Calculated properties

monoclinic Ti3Cu2Al4 in C2/m, No. 12 by HISS => theoretical band-gap energy 0.00 eV